First-principles data

crystal, space group, case, functional, remark, surface energy γ [J/m^2]
Zr2CuSi4 (001), Cmcm, 7.3 Å thick film, PET-OMat-S (machine-learned potential), -, 1.7
C11b Ti2Pd (101), -, 11.8 Å thick film, DFT-HSE06, doubtful: it includes the strain energy of another functional's geometry, 2.2
corundum-type In2O3, R-3c, "(11-20) surface, 5.5 Å film", DFT-HSE06, -, 1.3
TaNbMo2 (010), Cmm2, 4.6 Å thick film, MACE-MPA-0 (machine-learned potential), -, 2.4
BaZrP2 (11-20), R-3m, 3.9 Å thick film, vdW-DF-cx, doubtful: it includes the strain energy of another functional's geometry, 0.8
Pb2Sn2SeTe3 (100), C2/m, 7.3 Å thick film, DFT (LDA), doubtful: it includes the strain energy of another functional's geometry, 0.7
Zr6C2O (010), Pnnm, 5.6 Å thick film, SevenNet-l3i5 (machine-learned potential), -, 1.3
Sr2Ni2As2N (010), C2/m, 9.9 Å thick film, DFT-PBEsol, -, 1.1